Simulation summary

## V_O with added N near the a-SiO₂/a-InGaZnO₄ interface (model 2), distance from interface 1 into the amorphous InGaZnO₄: 6.6 Å
HISS results
remark: one site in one model; shallow levels aren't counted; the passivant doesn't stay bonded at the defect; the defect moves or rebonds away from this site; includes a wider rearrangement of the stack; a more oxidized form may be more stable
stable charge state at the a-InGaZnO₄ VBM: 5 e